Simulation summary

[PBEsol on r2SCAN geometries] missing Ta atom in amorphous TaN, arithmetic mean over sites (remark: not checked against measurements; a learned potential made the glass; sites were chosen for an easy hop of the host's atom): energy barrier for a neighboring Ta atom to hop into the vacancy = 1.62 eV
[PBEsol on r2SCAN geometries] missing Ta atom in amorphous Ta₂N, arithmetic mean over sites (remark: not checked against measurements; a learned potential made the glass; sites were chosen for an easy hop of the host's atom): energy barrier for a neighboring Ta atom to hop into the vacancy = 0.69 eV
[r2SCAN] missing Ta atom in amorphous Ta₅₀C₂₅N₂₅, arithmetic mean over sites (remark: not checked against measurements; a learned potential made the glass; sites were chosen for an easy hop of the host's atom): energy barrier for a neighboring Ta atom to hop into the vacancy = 1.35 eV
[r2SCAN] missing Ta atom in amorphous Ta₄N₅, arithmetic mean over sites (remark: not checked against measurements; a learned potential made the glass; sites were chosen for an easy hop of the host's atom): energy barrier for a neighboring Ta atom to hop into the vacancy = 0.91 eV